First-principles data

compound; symmetry; system; method; remark; result
an extra Ni atom in borophosphosilicate glass with three B and two P to 14 Si; -; charge +1, Fermi level at mid-gap, mean over cells' lowest sites; r2SCAN+rVV10 on r2SCAN geometries; "not checked against measurements; the glass is a bond-switching model"; "solution energy referenced to bulk Ni 1.58 eV; solution energy referenced to the isolated Ni atom -3.27 eV"
an extra Pd atom in amorphous Ti42Si8N50; -; relaxed from the largest voids, mean over sites; PBEsol on r2SCAN geometries; "not checked against measurements; a learned potential made the glass; an estimate, as the glass settled further at some sites; the glass settled further at some sites"; solution energy referenced to bulk Pd -0.24 eV
RuO2 (ruthenium(IV) oxide); P42/mnm, no. 136; Cl at an interstitial site (Cl_i), energetically most favorable site, Cl dislodges O and takes its place, 3 Ru and 8 O around Cl, host O moved off regular sites, for HCl decomposing to dissolved Cl and free H2; r²SCAN; "not checked against measurements; run without spin, though r2SCAN would give the crystal moments"; "solution energy without ZPE correction 6.14 eV; heat of solution with zero-point correction 6.15 eV"
NbSi2 (niobium disilicide); P6222, no. 180; Ti replacing Nb (Ti_Nb), chemical-potential range limited by precipitation of the pure elements or by vacancies forming spontaneously, without other compounds as competing phases; RPBE on r2SCAN geometries; not checked against measurements; "heat of solution of bulk titanium at the Nb-rich limit -0.03 eV; heat of solution of bulk titanium at the Si-rich limit -1.61 eV"
PtAl2 (platinum dialuminide); Fm-3m, no. 225; Li replacing Pt (Li_Pt); RPBE on r2SCAN geometries; not checked against measurements; dissolution energy of Li with elemental bulk Li and Pt as reference states 3.39 eV
TiC (titanium carbide); Fm-3m, no. 225; Bi replacing Ti (Bi_Ti); r²SCAN; not checked against measurements; dissolution energy of Bi with elemental bulk Bi and Ti as reference states 9.74 eV
IrO2 (iridium oxide); P42/mnm, no. 136; K replacing Ir (K_Ir); optB86b-vdW on r2SCAN geometries; not checked against measurements; dissolution energy of K with elemental bulk K and Ir as reference states 2.27 eV
AuAl2 (purple plague); Fm-3m, no. 225; Pt replacing Al (Pt_Al), chemical-potential range limited by precipitation of the pure elements or by vacancies forming spontaneously, without other compounds as competing phases; PBEsol on r2SCAN geometries; not checked against measurements; "heat of solution of bulk platinum at the Au-rich limit -0.13 eV; heat of solution of bulk platinum at the Al-rich limit 0.55 eV"
MoC (molybdenum monocarbide); P-6m2, no. 187; Mg replacing Mo (Mg_Mo), chemical-potential range limited by precipitation of the pure elements or by vacancies forming spontaneously, without other compounds as competing phases; r²SCAN; not checked against measurements; "heat of solution of bulk magnesium at the Mo-rich limit 3.52 eV; heat of solution of bulk magnesium at the C-rich limit 3.09 eV"
amorphous La2O3; -; one He atom, at one cell's lowest site, centred 2.8 Å from the nearest atom of the undisturbed glass, closest contact He to La 2.82 Å; PBE0-D3(BJ) on r2SCAN+rVV10 geometries; "not checked against measurements; a learned potential made the glass"; dissolution energy (referenced to the free gas, negative if favorable) 0.02 eV
V2AlC (vanadium aluminum carbide); P63/mmc, no. 194; Cd at an interstitial site (Cd_i); optB86b-vdW on r2SCAN geometries; "not checked against measurements; it pushes an atom of Al off its site"; solution energy of Cd relative to bulk Cd 4.49 eV
TiB2 (titanium diboride); P6/mmm, no. 191; Mn replacing Ti (Mn_Ti), chemical-potential range limited by precipitation of the pure elements or by vacancies forming spontaneously, without other compounds as competing phases; PBEsol on r2SCAN geometries; "not checked against measurements; may not be converged with the cell's size"; "heat of solution of bulk manganese at the Ti-rich limit 3.21 eV; heat of solution of bulk manganese at the B-rich limit -0.18 eV"
RuSi (ruthenium monosilicide); Pm-3m, no. 221; bound I–vacancy pair, with the vacancy on the Si site,, I with 8 Ru and 6 Si neighbors, incl. vacancy formation, μ_I from HI with H2 released, μ_Si from pure Si; PBEsol on rescaled r2SCAN geometries; not checked against measurements; "solution energy without ZPE correction 5.74 eV; ZPE-corrected solution energy (ZPE from r2SCAN) 5.76 eV"
Mo2N; I41/amd; V on Mo's site; PBEsol on r2SCAN geometries; "not checked against measurements; the host's order may not be its lowest; the perfect host can distort, which makes this less sure"; dissolution energy of V with elemental bulk V and Mo as reference states -1.05 eV
WSi2 (tungsten disilicide); I4/mmm, no. 139; Be replacing Si (Be_Si), chemical-potential range limited by precipitation of the pure elements or by vacancies forming spontaneously, without other compounds as competing phases; optB86b-vdW on r2SCAN geometries; "not checked against measurements; may not be converged with the cell's size"; "heat of solution of bulk beryllium at the W-rich limit -0.26 eV; heat of solution of bulk beryllium at the Si-rich limit 0.20 eV"
Ta4N5; I4/m, no. 87; O at an interstitial site (O_i), most favorable position, O surrounded by 3 Ta and 4 N atoms, supplied by H2O decomposition with H2 evolution; r²SCAN; not checked against measurements; "solution energy without ZPE correction 3.06 eV; heat of solution with zero-point correction 2.87 eV"
Bi_i in amorphous Ni55W45; -; relaxed from the largest voids, site-averaged; PBEsol on r2SCAN geometries; "not checked against measurements; a learned potential made the glass"; solution energy referenced to bulk Bi 2.03 eV
Ti3SiC2 (titanium silicon carbide); P63/mmc, no. 194; Rh at an interstitial site (Rh_i); r²SCAN; not checked against measurements; solution energy of Rh relative to bulk Rh -0.06 eV
IrSi (iridium monosilicide); Pnma, no. 62; Cd replacing Ir (Cd_Ir), chemical-potential range limited by precipitation of the pure elements or by vacancies forming spontaneously, without other compounds as competing phases; RPBE on r2SCAN geometries; not checked against measurements; "heat of solution of bulk cadmium at the Ir-rich limit 1.80 eV; heat of solution of bulk cadmium at the Si-rich limit 0.47 eV"
Cu_i in amorphous WO3; -; charge state q = +2, electron chemical potential at midgap, average over the cells' most stable sites; PBEsol on r2SCAN geometries; "not checked against measurements; a learned potential made the glass; the glass settled further in some cells"; solution energy referenced to bulk Cu -1.07 eV
Pt; Fm-3m; P trapped at a vacancy, P next to 8 Pt, including the vacancy's formation, P taken from PH3 with release of H2; r²SCAN; "not checked against measurements; run without spin, though r2SCAN would give the crystal moments"; "solution energy without ZPE correction 0.03 eV; heat of solution with zero-point correction -0.18 eV"
V2N (divanadium nitride); P-31m, no. 162; Pd replacing vanadium (Pd_V), chemical-potential range limited by precipitation of the pure elements or by vacancies forming spontaneously, without other compounds as competing phases; RPBE on r2SCAN geometries; not checked against measurements; "heat of solution of bulk palladium at the V-rich limit 2.81 eV; heat of solution of bulk palladium at the N-rich limit 1.53 eV"
a-CaMgSi2O6; -; one triplet O2 molecule, lowest-energy site in one cell, centered 2.45 Å from the nearest atom of the pristine glass, shortest O–O contact 2.63 Å; r2SCAN on r2SCAN+rVV10 geometries; "not checked against measurements; a learned potential made the glass; the search can miss sites where the gas takes an electron or reacts"; dissolution energy (referenced to the free gas, negative if favorable) 0.20 eV
Nb2N (diniobium nitride); P-31m, no. 162; Na at an interstitial site (Na_i); r²SCAN; not checked against measurements; solution energy of Na relative to bulk Na 7.65 eV
interstitial Pb in a-SiN:H with 20 at.% H; -; charge state 0, averaged over the lowest-energy site in each cell; r²SCAN; "not checked against measurements; the glass is a bond-switching model; the guest binds to a flaw of the glass in some cells"; "solution energy referenced to bulk Pb 1.46 eV; solution energy referenced to the isolated Pb atom -1.35 eV"
RuTi; Pm-3m; Sb on Ti's site; r²SCAN; not checked against measurements; dissolution energy of Sb with elemental bulk Sb and Ti as reference states 1.17 eV
VSi2; P6222; P trapped at a vacancy of V, P next to 8 Si and 4 V, one Si atom moved from its own site to a site of V, including the vacancy's formation, P taken from P2 gas, removed V referred to the pure element; PBEsol on rescaled r2SCAN geometries; not checked against measurements; "solution energy without ZPE correction 2.66 eV; ZPE-corrected solution energy (ZPE from r2SCAN) 2.70 eV"
VN (vanadium nitride); P-6m2, no. 187; bound F–vacancy pair, with the vacancy on the V site,, relative to the vacancy-free host, F adjacent to 2 V and 4 N, HF as F source and H2 as by-product, pure V as reservoir for the removed V; PBEsol on rescaled r2SCAN geometries; not checked against measurements; "solution energy without ZPE correction 7.36 eV; ZPE-corrected solution energy (ZPE from r2SCAN) 7.35 eV"
Ta5N6; P63/mcm; interstitial Cd; PBEsol on r2SCAN geometries; not checked against measurements; solution energy of Cd relative to bulk Cd 4.35 eV
NiSi (nickel monosilicide); Pnma, no. 62; I at an interstitial site (I_i), I replaces Si, displaced Si sits on a Ni site, displaced Ni goes off-lattice (lowest-energy site), 5 Ni/3 Si neighbours, vs. gas-phase I2; r²SCAN; "not checked against measurements; the lowest interstitial has a host atom off its site, which may take a high barrier to reach; the small cell strains the interstitial, raising its energy"; "solution energy without ZPE correction 6.89 eV; heat of solution with zero-point correction 6.91 eV"
CoAl (cobalt aluminide); Pm-3m, no. 221; bound P–vacancy pair, with the vacancy on the Al site,, P with 8 Co and 6 Al neighbors, incl. vacancy formation, μ_P from PH3 with H2 released, μ_Al from pure Al; r2SCAN+rVV10 on rescaled r2SCAN geometries; "not checked against measurements; run without spin, though r2SCAN would give the crystal moments"; "solution energy without ZPE correction 0.89 eV; ZPE-corrected solution energy (ZPE from r2SCAN) 0.70 eV"
Ti5Si3 (pentatitanium trisilicide); P63/mcm, no. 193; bound N–vacancy pair, with the vacancy on the Ti site,, lowest of the inequivalent Ti sites, N coordinated by 5 Ti, vacancy formation included, N from NH3 releasing H2, removed Ti referenced to the pure element; RPBE on rescaled r2SCAN geometries; "not checked against measurements; a site further from the vacancy may bind it more"; "solution energy without ZPE correction 1.36 eV; ZPE-corrected solution energy (ZPE from r2SCAN) 0.94 eV"